Calculated properties

compound	case	method	remark	result
CH₃N adsorbate on the Al/Ir-terminated IrAl(110) facet	-	rev-vdW-DF2	-	net charge of the adsorbed species by Bader analysis -0.91 e; work-function difference between the surface with and without the adsorbate, one adsorbate per 1.02 nm² -0.38 eV; upper end of the adsorbate's harmonic vibrational spectrum 2976 1/cm
chd adsorbed on Ru(0001) precovered with 2.9 tmm per nm²	1.02 nm² cell, chd: 1,3-cyclohexadiene, tmm: trimethylenemethane	rev-vdW-DF2	-	net charge of the adsorbed species by Bader analysis 0.01 e; Δφ on adsorption -0.04 eV; upper end of the adsorbate's harmonic vibrational spectrum 3085 1/cm
CoCp2 adsorbed on α-cristobalite SiO2(101) with 2.4 OSiMe3 and 2.4 OH per nm²	coverage 0.61 per nm², intact	r²SCAN+rVV10	distant slab atoms move, so it may depend on the cell's size; one of several forms of this termination	net charge of the adsorbed species by Bader partitioning 0.01 e; adsorption-induced vacuum level shift -0.02 eV; modulus of the adsorbate's Hirshfeld-projected spin magnetic moment 0.98 Bohr magnetons
AlMeCl2 adsorbed on bare Ir(111)	coverage 0.98 per nm², intact	r²SCAN+rVV10	-	net charge of the adsorbed species by Bader partitioning 0.61 e; ΔΦ -0.03 eV